{"formula": "Ca4H3F5", "sg": "Pm", "xc": "PBEsol", "energy of mixing from CaF2 and CaH2 in the Pnma structure [meV/atom]": 23.66}